First-principles data

crystal, theory, perpendicular interlayer spring constant per unit area (k⊥) [GPa/nm], interlayer shear stiffness [GPa/nm], interlayer gap d_gap (nucleus to nucleus) [Å]
stack of two YPS₄ monolayers, r²SCAN+rVV10, 36.2, 14.4, 1.67